With r²SCAN-D4/SMD//B3LYP-D4, we obtain for the reaction of HF with GeH₂(OH)–SGeH₃ (model compound for GeS₂) that cleaves the Ge–S linkage in aqueous solution (3 further explicit waters, etchant at 1 mol/L, associative path) (remark: this method missed its lab check) a Gibbs free energy of association of the separated reactants into the reactant complex at 25 °C of 18.5 kJ/mol, a G(TS1) − ΣG(isolated reactants) at 25 °C (Ge–F bond formation and 2 H transfers) of 46.0 kJ/mol, a ΔG(separated reactants → intermediate adduct) at 25 °C of 46.5 kJ/mol, a G(TS2) − G(separated reactants) for Ge–S bond breaking with H transfer at 25 °C of 61.1 kJ/mol and a Gibbs free energy change from the separated reactants to the product complex at 25 °C of 35.8 kJ/mol.